Calculated properties

HSE06 run on SnRbPS4 [P21/m, #11] finished: calculated least direct gap = 2.45 eV, calculated band gap with spin-orbit coupling = 2.40 eV, calculated least direct gap with spin-orbit coupling = 2.42 eV